[r2SCAN] ScSnN (P-6m2, no. 187): E_form = -0.84 eV per atom
[rSCAN] ordered Si0.125Ge0.875 (P-4m2, no. 115), pressure: 6 GPa: direction-averaged hole mass mh (harmonic mean) = 0.119 m₀
[OFR2] Ba3RuFe2S9 (P-3m1, no. 164): magnetic moment = 0.70 Bohr magnetons per atom
[PET-MAD-S 1.6 (machine-learned potential)] La8Cu2Ag (C2/m, no. 12): Hill shear modulus = 4.67 GPa, Young's modulus E in the Hill approximation = 13.31 GPa, Hill-averaged Poisson ratio = 0.426, isotropic aggregate VP = 2.307 km s⁻¹, polycrystalline transverse sound velocity = 0.828 km s⁻¹, Debye characteristic temperature from elastic data = 90.26 K
[SCAN+rVV10] WSn2PtS8 (P2/m, no. 10) (remark: doubtful: it includes the strain energy of another functional's geometry): E_form = -0.45 eV per atom
[HSE06] TaWIr3Co3 (Amm2, no. 38): average DOS within approximately ±0.2 eV of the Fermi level = 0.169 states/eV per atom, spin polarization near EF = 17.52 %, maximum atom-resolved spin moment = 1.807 μ_B
[r2SCAN] ScHfNi4Al2 (P-6m2): compression modulus = 146 GPa
[SevenNet-l3i5 (machine-learned potential)] Sc3Au2Ga (P4/mmm, no. 123): Hill shear modulus = 22.07 GPa, Young's modulus E in the Hill approximation = 61.61 GPa, elastic tensor component C11 = 120.2 GPa, elastic tensor component C12 = 91.59 GPa, elastic tensor component C13 = 88.57 GPa, elastic tensor component C33 = 110.1 GPa